According to r²SCAN, Zn6Mg2SeSTe6 [Cm, monoclinic] has an average electron effective mass of 0.14 m0. According to GGA-PBEsol, paraelectric barium aluminate (biaxially strained by -2.4% in the (0001) plane) has an average electron effective mass of 0.43 m0. At the PBEsol+D3 level, C28H12F4N4O2S2 [P-1, triclinic] (pressure: 1 GPa) (remark: doubtful: the gap is so narrow that the bands may be inverted) shows an average electron effective mass of 1.92 m0. At the LDA level, AgCa2LiCl6 [R3, rhombohedral] shows an average electron effective mass of 0.46 m0. At the HISS+SOC level, PdRbCsC2 [P3m1, trigonal] shows an average electron effective mass of 0.61 m0. According to optB88-vdW, TaCl3Br [C2/m] has an average electron effective mass of 2.11 m0. According to PBEsol+D3(BJ), ZnAu2SiS3Se [Cm, monoclinic] has an average electron effective mass of 0.39 m0. According to SCAN+rVV10, SnLi2GeTe4 [Cm, monoclinic] has an average electron effective mass of 0.42 m0. At the r²SCAN level, gadolinium tantalate [I41/a, tetragonal] shows an average electron effective mass of 3.78 m0. At the TASK level, TaYN2O [P4mm, tetragonal] (pressure: 2.5 GPa) shows an average electron effective mass of 0.26 m0. According to vdW-DF3-opt1, SrS3 [Aea2] (+2.4% biaxial strain in the (001) plane, other dimensions held) has an average electron effective mass of 0.73 m0. At the HLE17 level, orthorhombic lanthanum tantalate shows an average electron effective mass of 5.64 m0.